Calculated properties

Pt₄CoCuAl₆ (I4/mmm), (001) in-plane biaxial strain of +1% / LAK / density of states within about 0.4 eV of the Fermi level 0.340 states/eV per atom
LuAuO2 (R-3m) / AK13 / mean electronic relative permittivity 4.844 / long-wavelength refractive index (mean over directions) 2.201 / birefringence (extraordinary less ordinary index) -0.061